crystal & case & method & remark & bond dissociation energy at 0 K [eV] \\
\hline
removal of one bromine atom from an isolated PbBr$_{3}$ molecule to leave PbBr$_{2}$ & - & PBE0-D3(BJ)//ωB97X-D3(BJ) & not checked against measurements & 0.97 \\
gas-phase dissociation SiF4(thf) → SiF3(thf) + F & thf: tetrahydrofuran & ωB97M-V//ωB97X-D3(BJ) & not checked against measurements & 6.90 \\